PBEsol on HSE06 geometries predicts that a $\mathrm{Co_{Zr}}$ center in monoclinic zirconia (P2$_{1}$/c) (charge -2, spin 3/2, about C1 symmetry, nucleus: Zr with 7 O at 1.97 to 2.34 Å, 3.85 Å from the atom with the most spin) (remark: hardly checked against measurements for such a metal; the isotropic part is numerically unsure by about 3 MHz; the isotropic part lacks core polarization) has an a$_{iso}$(⁹¹Zr) of -3.53 MHz.